DFT results

According to r²SCAN ΔSCF, an O atom (neighbours Ga at 1.81 Å (which has 4 O), Zn at 1.99 Å (4 O), Zn at 2.05 Å (4 O), Zn at 2.06 Å (3 O); 2.8 Å from the defect) at an O vacancy holding one H (charge +1; as H on metal; the missing O was bonded to 1 Ga and 2 Zn; nearest metals Ga at 1.9 Å, Zn at 2.1 Å, Zn at 2.2 Å, Zn at 3.0 Å and Ga at 3.0 Å) in amorphous InGaZnO4 with a low mass density of 5.24 g cm⁻³ (remark: not checked against measurements; a learned potential made the glass; includes a lasting rearrangement of the glass; without the cell's charged background, about 0.2 eV higher per unit of positive charge) has a core-level O 1s binding-energy shift (relative to its element's mean in the defect-free film) of 0.94 eV.